First-principles data

- trigonal Mg$_2$Hg$_6$S$_5$Se$_3$ [P3m1], +2.4% biaxial strain parallel to (11$\bar{2}$0): WC calculated E$_{gap}$ 0.00 eV